Al atom adsorbed on the surface of a freestanding 1T-SnS2 monolayer
functional: hybrid DFT (HSE06)
remark: a further charge may be stable; a charge is only barely stable
stable charge state at midgap Fermi level: 1 e
highest accessible stable charge state q: 2 e
minimum stable defect charge q_min: -1 e

the reaction Si2H6* → SiH3SiH2* + H* on Si-terminated CoSi2(111) precovered with 2.7 (Cp) per nm², 1.49 nm² cell
functional: harmonic transition-state theory on r²SCAN+rVV10//rev-vdW-DF2
remark: the same calculation in rev-vdW-DF2 missed its lab check on clean surfaces' barriers; the layer rearranges into a higher form than its reference, and a lower one may exist; the barrier may be far too high, as the path may not begin at the reactant's lowest pose; the search may have missed a lower arrangement of the layer; DFT didn't follow the whole path
log10(k_rev/s⁻¹) at 300 °C, per site at unit coverages: -0.8

hafnium zirconium oxide HfZrO4 (space group No. 7), aluminum atom occupying a hafnium lattice site next to a fluorine atom occupying an oxygen lattice site (Al_Hf–F_O), polar orthorhombic phase, Hf and Zr in alternate (001) planes, charge -1, spin 1/2, on the O site with 2 Hf and 1 Zr at a mean 2.11 Å, about C1 symmetry, nucleus: Hf with 7 O at 2.06 to 2.33 Å, 3.26 Å from the atom with the most spin
functional: r²SCAN on HSE06 geometries
remark: hardly checked against measurements for such a metal; the isotropic part lacks core polarization
isotropic hyperfine coupling constant of ¹⁷⁷Hf: -14.2 MHz
¹⁷⁷Hf anisotropic hyperfine parameter b (A∥ = a + 2b): 1.82 MHz

N dangling-bond defect (two Si back bonds) near the nitrogen-incorporated SiO2/Si(110) interface, 0.3 Å into the amorphous SiO2 from interface 2, total charge 0, reaction: N-H + H′2 → N-H′ + HH′
functional: r²SCAN+rVV10 + transition-state theory with a kT/h prefactor
remark: one path at one site in one model; the same calculation in HSE06 missed its lab check
log10(k_f/s⁻¹) with zero-point energy correction at 125 °C: -27.1
log10(k_f/s⁻¹) with zero-point energy correction at 400 °C: -10.5
base-10 logarithm of the reverse rate constant (s⁻¹) including zero-point energy at 125 °C: -27.1
base-10 logarithm of the reverse rate constant (s⁻¹) including zero-point energy at 400 °C: -10.5

m-ZrO2, lead atom occupying a zirconium lattice site (Pb_Zr), N↑ − N↓ equivalent to 1 μB at q = -1 and 0 μB at q = -2
functional: r²SCAN + one-dimensional multiphonon theory with HSE06 coupling
remark: one charge is never the lowest (negative U); such values missed their lab check badly, and real capture can be far faster
direct NMP electron capture cross section, 300 K, charge state -1: 3.6e-19 cm²

a-SiO2 surface at a coverage of 4.1 OH/nm², band of the Si-O stretch of OH bonded to Si (the lower in wavenumber of 2 such; one mode per cell) at the reacting site after the step O-H* + SiMe2(NMe2)2 → O-SiMe(NMe2)2* + CH4, cell covering 1.5 square nanometres
functional: rev-vdW-DF2
remark: one small patch, and a learned potential made the glass; the product may have lower forms
d_avg of the bonds involved in the stretching mode: 1.638 angstrom

Ir (space group No. 225), H-N interstitial pair, 108-site supercell, H–N distance 2.20 Å, no shared host neighbors, H coordinated by 3 Ir and N by 4 Ir
functional: RPBE on rescaled r²SCAN geometries
remark: not checked against measurements
binding energy E_b (positive values indicate an attractive interaction): 0.067 eV

antiferrodistortive TiSrO3, osmium atom occupying a titanium lattice site (Os_Ti), N↑ − N↓ equivalent to 3 μB at q = +1 and 2 μB at q = 0
functional: HISS + one-dimensional multiphonon theory with HSE06 coupling
remark: depends on the cell's size; may include a distortion of the host itself; from an extrapolated curve; such values missed their lab check badly, and real capture can be far faster
direct NMP electron capture cross section, 300 K, charge state +1: 1.4e-14 cm²

a-InGaZnO4 (cooling rate 3 K/ps), O atom (neighbours Ga at 1.77 Å (which has 3 O), Zn at 1.96 Å (4 O), In at 2.19 Å (5 O); 3.48 Å from the defect) at an O vacancy (charge +2; the missing O was bonded to 1 Ga and 2 Zn; nearest metals Zn at 2.2 Å, Ga at 2.7 Å, Zn at 2.8 Å, Zn at 3.0 Å and Ga at 3.5 Å), smeared by 1 eV, energy axis anchored to the peak position measured for ZnO
functional: r²SCAN with half a core hole
remark: such values missed their lab check; a learned potential made the glass; includes a lasting rearrangement of the glass
leading-edge position of the O K-edge XAS at σ_abs = 0.25 Mb: 531.73 eV
intensity-weighted mean energy of the O K-edge absorption (528–548 eV): 538.79 eV
energy of the 1st of 3 peaks in the oxygen K-edge X-ray absorption spectrum: 533.1 eV
O K-edge absorption peak energy (2nd of 3 peaks): 538.7 eV
energy of the 3rd of 3 absorption maxima at the oxygen K edge: 545.2 eV

Si–C bond scission by water in the low-k SiOCH cluster model Si(OH)3–CH3 under aqueous conditions, 1 extra explicit H2O, pure water, direct path, no adduct
functional: ωB97M-V/C-PCM//B3LYP-D4
remark: this method missed its lab check; the change with temperature is unreliable
base-10 logarithm of the per-bond Eyring rate (s⁻¹) in neat water at 80 °C: -18.9
base-10 logarithm of the per-bond Eyring rate (s⁻¹) in neat water at 160 °C: -14.4

Ti adatom on Pd(100)
functional: transition-state theory on PBEsol
remark: the same calculation in r2SCAN+rVV10 missed its lab check on barriers; the adatom is metastable, as it's lower once it enters or rearranges the surface
adatom hop rate per path along the easy diffusion direction at 25 °C: 1.7e-10 s⁻¹
adatom hop rate per path along the easy diffusion direction at 100 °C: 5.3e-06 s⁻¹
adatom hop rate per path along the easy diffusion direction at 250 °C: 0.70 s⁻¹
adatom hop rate per path along the easy diffusion direction at 400 °C: 490 s⁻¹

4H-SiC (space group P63mc), As on Si's site next to Ti on Si's site, 4H polytype, charge 0, spin 1/2, on the hexagonal site of Si and the quasi-cubic site of Si, about Cs symmetry, nucleus: C with 3 Si at 1.83 to 1.84 Å and 1 Ti at 2.07 Å, 2.07 Å from the atom with the most spin
functional: hybrid DFT (HSE06)
principal ¹³C hyperfine coupling constant of smallest magnitude: -7.18 MHz
¹³C hyperfine principal value A_2 (intermediate in magnitude): -9.70 MHz
¹³C hyperfine tensor eigenvalue with the largest absolute value: -12.2 MHz
core spin-polarisation contribution to the ¹³C Fermi contact term: 0.53 MHz